tetragonal La2SbTe (space group #123) was studied in MS0, where its average DOS within approximately ±0.2 eV of the Fermi level equals 0.412 states/eV per atom and its mean magnitude of the group velocity on the Fermi surface equals 6.627 10⁵ m/s.

tetragonal RbInF2Cl2 (space group #123) (lattice parameters set to CsInF2Cl2 values) was studied in HSE06 hybrid DFT, where its calculated band gap Eg equals 4.80 eV.

SrO3 (space group Aea2) (at 5 GPa) was studied in DFT (PBEsol) (remark: without LO-TO splitting), where its maximum zone-center phonon frequency (no LO-TO splitting) equals 930 cm^-1.

Within DFT (PBEsol), tetragonal Ti3In (space group #139) (remark: doubtful) is found to have a ρλ along the c-axis of 38.64 10⁻¹⁶ Ω m².